Relaxed structures from a DFT study of these cases:
- Zn in place of one Sc atom in the top plane of the Sc-terminated ScSi(010) surface; axes c < a < b
- Zn in place of one Sc atom 2.6 Å below the Sc-terminated ScSi(010) surface; axes c < a < b
- Zn in place of one Sc atom 4.8 Å below the Sc-terminated ScSi(010) surface; axes c < a < b

They can include metastable forms, forms that only their symmetry keeps from distorting, and reference structures, such as a clean host or a free molecule. Many lattices were held, and may come from another functional. Learned potentials proposed many of the starting structures, and made any amorphous part.

A slab (23 Sc, 24 Si and 1 Zn atoms), relaxed in rev-vdW-DF2 with the first 16 atoms held:
48
Lattice="7.9506 0 0 -3.9753 7.3165 0 0 0 26.1" pbc="T T F"
Sc 1.988 2.744 5.5
Sc 5.963 2.744 5.5
Sc -1.988 6.402 5.5
Sc 1.988 6.402 5.5
Si 0 0.915 6.062
Si 3.975 0.915 6.062
Si 0 4.573 6.062
Si 3.975 4.573 6.062
Si 0 2.744 7.682
Si 3.975 2.744 7.682
Si 0 6.402 7.682
Si 3.975 6.402 7.682
Sc 1.988 0.915 8.244
Sc 5.963 0.915 8.244
Sc -1.988 4.573 8.244
Sc 1.988 4.573 8.244
Sc -0.001 2.746 10.43
Sc 3.973 2.746 10.43
Sc -0.002 6.401 10.43
Sc 3.975 6.401 10.43
Si 1.986 0.916 11
Si 5.962 0.915 11
Si -1.99 4.573 10.999
Si 1.986 4.574 10.999
Si 1.986 2.748 12.61
Si 5.961 2.748 12.607
Si -1.99 6.4 12.609
Si 1.985 6.399 12.607
Sc -0.002 0.916 13.178
Sc 3.974 0.916 13.178
Sc -0.002 4.574 13.182
Sc 3.973 4.574 13.182
Sc 1.985 2.737 15.374
Sc 5.96 2.756 15.367
Sc -1.99 6.416 15.374
Sc 1.985 6.397 15.367
Si -0.035 0.919 15.901
Si 4.005 0.918 15.902
Si -0.003 4.578 15.929
Si 3.972 4.578 15.929
Zn 1.983 0.919 17.645
Si -0.025 2.744 17.6
Si 3.995 2.744 17.599
Si 0.02 6.41 17.601
Si 3.951 6.41 17.599
Sc 5.96 0.919 18.018
Sc 1.985 4.532 18.031
Sc -1.99 4.621 18.031

A slab (23 Sc, 24 Si and 1 Zn atoms), relaxed in rev-vdW-DF2 with the first 16 atoms held:
48
Lattice="7.9506 0 0 -3.9753 7.3165 0 0 0 26.1" pbc="T T F"
Sc 1.988 2.744 5.5
Sc 5.963 2.744 5.5
Sc -1.988 6.402 5.5
Sc 1.988 6.402 5.5
Si 0 0.915 6.062
Si 3.975 0.915 6.062
Si 0 4.573 6.062
Si 3.975 4.573 6.062
Si 0 2.744 7.682
Si 3.975 2.744 7.682
Si 0 6.402 7.682
Si 3.975 6.402 7.682
Sc 1.988 0.915 8.244
Sc 5.963 0.915 8.244
Sc -1.988 4.573 8.244
Sc 1.988 4.573 8.244
Sc -0.003 2.744 10.43
Sc 3.975 2.744 10.43
Sc -0.001 6.402 10.439
Sc 3.973 6.401 10.439
Si 1.986 0.891 10.986
Si 5.961 0.919 10.999
Si -1.99 4.569 11
Si 1.986 4.596 10.984
Si 1.985 2.744 12.519
Si 5.96 2.746 12.608
Si -1.99 6.399 12.621
Si 1.985 6.402 12.621
Sc 0.002 0.924 13.186
Sc 3.968 0.924 13.185
Sc 0.006 4.562 13.19
Sc 3.964 4.563 13.19
Zn 1.982 2.655 15.044
Sc 5.957 2.757 15.351
Sc -1.993 6.406 15.366
Sc 1.982 6.423 15.365
Si -0.001 0.948 15.933
Si 3.964 0.949 15.933
Si 0.008 4.558 15.936
Si 3.955 4.558 15.936
Si -0.023 2.756 17.642
Si 3.986 2.756 17.641
Si -0.009 6.417 17.597
Si 3.972 6.416 17.598
Sc 1.981 0.972 17.911
Sc 1.981 4.541 17.906
Sc 5.957 0.93 18.012
Sc -1.993 4.583 18.012

A slab (23 Sc, 24 Si and 1 Zn atoms), relaxed in rev-vdW-DF2 with the first 16 atoms held:
48
Lattice="7.9506 0 0 -3.9753 7.3165 0 0 0 26.1" pbc="T T F"
Sc 1.988 2.744 5.5
Sc 5.963 2.744 5.5
Sc -1.988 6.402 5.5
Sc 1.988 6.402 5.5
Si 0 0.915 6.062
Si 3.975 0.915 6.062
Si 0 4.573 6.062
Si 3.975 4.573 6.062
Si 0 2.744 7.682
Si 3.975 2.744 7.682
Si 0 6.402 7.682
Si 3.975 6.402 7.682
Sc 1.988 0.915 8.244
Sc 5.963 0.915 8.244
Sc -1.988 4.573 8.244
Sc 1.988 4.573 8.244
Sc 3.973 2.754 10.424
Sc 3.973 6.391 10.424
Sc -0.002 2.775 10.455
Sc -0.002 6.37 10.456
Si 1.984 0.914 10.995
Si 5.962 0.914 10.995
Si -2.001 4.573 10.959
Si 1.996 4.573 10.959
Si 1.97 2.759 12.584
Si 5.974 2.759 12.584
Si -1.971 6.383 12.583
Si 1.964 6.383 12.583
Sc -0.003 0.902 13.165
Sc 3.972 0.927 13.166
Sc 3.972 4.574 13.175
Zn -0.008 4.521 13.423
Sc 1.972 2.752 15.34
Sc 5.971 2.752 15.34
Sc -1.979 6.395 15.338
Sc 1.971 6.394 15.338
Si -0.004 0.915 15.896
Si 3.971 0.914 15.896
Si 3.971 4.574 15.899
Si -0.004 4.575 15.978
Si -0.004 2.729 17.597
Si 3.971 2.745 17.58
Si -0.004 6.42 17.6
Si 3.972 6.402 17.578
Sc 1.983 0.915 17.965
Sc 5.959 0.915 17.965
Sc -1.995 4.574 17.961
Sc 1.987 4.574 17.961
